Computed values

HfV2O6 (C2/m) was studied in PBEsol+DMFT at 600 K, paramagnetic, where its largest instantaneous local magnetic moment along one axis from DMFT equals 1.58 Bohr magnetons, its largest screened local moment along one axis from paramagnetic DMFT equals 1.00 Bohr magnetons and its PM-phase electronic gap within DMFT equals 0.83 eV.